rocksalt MgS, temperature: 300, mass of: S, mass: 71.0
functional: Boltzmann equation in r2SCAN, with S's mass set to 71
coherence fraction κC/(κP + κC) at 300 K from r2SCAN BTE calculations with one element's mass modified: 0.72 %
four-phonon contribution to the total scattering rate of heat-carrying phonons at 300 K with one element's mass modified (BTE, r2SCAN): 18.1 %
phonon mean free path at 50% cumulative lattice thermal conductivity at 300 K (BTE, r2SCAN, one element's mass changed): 55.4 nm
r2SCAN phonon thermal conductivity in the a direction at 300 K from Boltzmann transport theory with one element's mass artificially altered: 16.48 W m-1 K-1
b-direction κph at 300 K from the Peierls–Boltzmann equation at the r²SCAN level, with one element assigned a different atomic mass: 16.48 W m-1 K-1
lattice thermal conductivity along the c axis at 300 K (BTE, r2SCAN, one element's mass modified): 16.48 W m-1 K-1

MgCu4In [F-43m]
functional: r2SCAN with the coupling to phonons
r2SCAN electronic specific heat coefficient γ, including any spin-orbit correction: 8.47 mJ/(mol K²)

Ho₂Se₂Te [Immm, No. 71]
functional: Boltzmann equation in the hybrid HSE06
off-diagonal fraction κOD/κL at 300 K from phonon Boltzmann transport at the HSE06 level: 2.15 %
κL anisotropy (max/min) at 300 K from the HSE06 phonon BTE: 1.79
min. principal κL (300 K, BTE, HSE06): 2.14 W m-1 K-1
average phonon broadening relative to mode frequency at 300 K from the BTE with the HSE06 hybrid functional: 3.25 %
HSE06 lattice thermal conductivity κ_lat at 300 K, averaged over x, y and z: 3.21 W m-1 K-1

CrO₆SbTi [P4₂nm, No. 102]
functional: r2SCAN+U, with HSE06's ε∞
highest Γ-point phonon frequency including LO–TO splitting: 812 1/cm
birefringence in the static limit: 0.135

Nb₂O₃ [C2/c, No. 15]
functional: DFT (r2SCAN)
bulk elastic modulus: 232 GPa

Cu₃Zr₄ [I4/mmm, No. 139]
functional: DFT (r2SCAN)
magnetization M: 0.0 μB/atom

MnNi7 [Fm-3m], transition: Curie
functional: r2SCAN linear response, Monte Carlo
TC (linear response): 987 K

ordered Mg₀.₅Zn₀.₅S [Pna2₁, No. 33], temperature: 300
functional: Boltzmann equation in r2SCAN+rVV10
BTE-calculated mean phonon thermal conductivity κph at 300 K using the r²SCAN functional: 12.72 W m-1 K-1
κ_lat along the lowest-conductivity axis (T = 300 K, r2SCAN+rVV10): 12.1 W m-1 K-1
lattice thermal conductivity anisotropy κ_max/κ_min at 300 K (dispersion-corrected r2SCAN): 1.11
mean phonon Γ/ω (r2SCAN+vdW, 300 K): 1.1 %
coherence fraction κC/(κP + κC) at 300 K from r2SCAN BTE calculations: 1.54 %

Ir₂Mg₃P₂ [Cmcm, No. 63]
functional: DFT (r2SCAN)
formation energy per atom: -0.7 eV per atom

ordered In₁.₅Ga₀.₅O₃ [R-3, No. 148]
functional: r2SCAN+rVV10 with independent particles and HSE06's gap, at 589 nm
birefringence at 589 nm (if below the direct band gap): 0.020
sub-direct-gap refractive index n(589 nm): 2.02

As₂NdPd₄ [P4₂/mnm, No. 136]
functional: r2SCAN, from the optical spectrum
free-carrier plasma frequency ωp: 3.67 eV

S₂SnTa [P6₃/mmc, No. 194]
functional: G0W0@r2SCAN
band narrowing at EF from r2SCAN to G0W0: 1 %
width of the occupied bands in r²SCAN-based single-shot GW: 9.99 eV
G0W0 quasiparticle weight at the Fermi level (r2SCAN starting point): 0.715

HgBeTe2 [I-42d]
functional: HSEsol
εs: 13

CsPd2O3 [R-3m], temperature: 300, mass of: Cs, mass: 23.0
functional: Boltzmann equation in r2SCAN, with Cs's mass set to 23
r2SCAN Boltzmann-transport lattice thermal conductivity κ_lat at 300 K, averaged over x, y and z, with the mass of one element artificially changed: 11.60 W m-1 K-1
largest principal value of the r2SCAN BTE lattice thermal conductivity tensor at 300 K with the mass of one element artificially altered: 15.83 W m-1 K-1
lowest directional κL at 300 K (r2SCAN, phonon BTE, mass of one element altered): 3.16 W m-1 K-1
κ_lat anisotropy ratio (max/min) at 300 K from the r2SCAN phonon BTE with mass substitution on a single element: 5.00
direction-averaged κL at 300 K without isotope scattering (r2SCAN phonon BTE, modified atomic mass for one element): 12.25 W m-1 K-1
mean fractional linewidth ⟨Γ/ω⟩ at T = 300 K from the phonon BTE (r2SCAN, one element assigned a different mass): 1.08 %

orthorhombic N₂SiZn [Pna2₁, No. 33]
functional: hybrid DFT (HSE06)
phonon thermal conductivity along a at 300 K from the BTE with HSE06 force constants: 50.81 W m-1 K-1
HSE06 phonon thermal conductivity in the b direction at 300 K from Boltzmann transport theory: 55.36 W m-1 K-1
c-axis κl at T = 300 K obtained by solving the BTE at the HSE06 level: 60.38 W m-1 K-1
MFP below which phonons contribute 50% of κ_lat at 300 K (HSE06, BTE): 715.1 nm
HSE06-BTE average κ_lat at 300 K with no isotope scattering: 57.42 W m-1 K-1
4ph share of the total scattering rate of heat-carrying phonons at 300 K (HSE06 phonon BTE): 3.3 %

CdCu₂GeS₂Te₂ [C2, No. 5]
functional: DFT (r2SCAN)
calculated VBM–CBM gap: 0.4 eV

AcAs [Fm-3m, No. 225]
functional: hybrid DFT (HSE06)
formation energy per atom: -1.7 eV per atom

Bi₂CaTe₄ [R-3m, No. 166]
functional: r2SCAN+rVV10
bulk elastic modulus: 31 GPa

NaInS2 [R-3m]
functional: AMSET without the carriers' screening of phonons (r2SCAN's bands fitted to HSE06's, with spin-orbit coupling)
ratio of POP to total scattering rate for electrons in the pristine crystal at T = 600 K: 96 %
ratio of the maximum n-type power factor along the best axis to the worst-axis power factor at the same carrier concentration (AMSET, 600 K): 1.9
peak n-type thermoelectric power factor S²σ at 600 K along the most favorable axis, from AMSET: 8.8 μW/(cm K²)
electrical conductivity at an electron concentration of 10¹⁹ cm⁻³ and 600 K (AMSET): 23 S/cm
μn from AMSET at 600 K and 10¹⁹ electrons/cm³: 14 cm2/V·s

Fe₄GaMn(01-12) surface [P3m1, No. 156]
functional: DFT (r2SCAN)
surface energy γ: 2.0 J m⁻²

Zr2RhCu [P21/m], (012) surface
functional: r2SCAN+rVV10
electron work function: 4.0 eV

Rh₆ZnZr [P4/mmm, No. 123]
functional: DFT (r2SCAN)
bulk elastic modulus: 229 GPa

O₄SrY₂ [Pnma, No. 62], gap: HSE06, wavelength: 589, thickness: 500
functional: r2SCAN with independent particles and HSE06's gap
polarization anisotropy of the absorption onset: 0.18 eV
abs. coeff. (589 nm): 0.00 per μm
theoretical maximum solar cell efficiency for a film 500 nm thick: 0.0 %
IPA optical dielectric constant: 3.63
Abbe value: 45.2

Al₄Mg₃O₉ [Cmm2, No. 35]
functional: hybrid DFT (HSE06)
magnetization M: 0.0 μB/atom

Co₄Ge₇Sc₄ [I4/mmm, No. 139]
functional: r2SCAN, with independent particles
film k at 365 nm: 2.16
film refractive index at 365 nm: 2.95

Cl₂I₂Nb [Immm, No. 71]
functional: perturbation theory (r2SCAN)
ε∞ used in AMSET: 5.9

P₂Rh₂Sr [I4/mmm, No. 139]
functional: phonons alone in r2SCAN, at 300 K
electron mean free path λ at 300 K (r2SCAN): 4.0 nm

GaS₃Si [P-31m, No. 162]
functional: HISS
calculated electronic band gap at the HISS level: 2.60 eV
offset of the lowest direct gap above the band gap calculated with HISS: 0.42 eV

CaCuRh [Pnma, No. 62]
functional: DFT (r2SCAN)
root-mean-square band velocity at EF: 2.25 10⁵ m/s
plasma frequency along the a axis: 1.92 eV
intraband plasma frequency for b-axis polarisation: 2.17 eV
plasma frequency for light polarized along c: 1.96 eV

Ag₂CuO₄Sb [P1, No. 1]
functional: self-consistent phonons (a learned potential corrected by r2SCAN, on DFT's structure as the potential relaxed it when warm)
vibrational free energy at 300 K from SCPH with an r2SCAN-corrected potential: -7.2 meV/atom
volume at 300 K from SCPH with an r2SCAN-corrected machine-learned potential: 14.78 Å^3/atom
SCPH anharmonicity parameter σ at T = 300 K with an interatomic potential corrected to the r2SCAN level: 0.308

β-O₅V₂ [P2₁/m, No. 11]
functional: r2SCAN+D4
density ρ: 3.82 g/cm^3
E_hull (compound itself excluded from the hull): 24 meV/atom
lab value: O5V2 (orthorhombic, Pmmn): density = 3.36 g/cm³

In₃NbTi₄ [I4/mmm, No. 139]
functional: r2SCAN, from the Fermi surface
mean plasma energy ħω_p: 1.96 eV